Computed values

At the HSE06 level, an oxygen-for-tellurium substitution in CdMg3Te4 [P-43m, cubic] (ordered alloy) (remark: a charge may not be stable) shows a lower limit of the stable charge states of -2 e.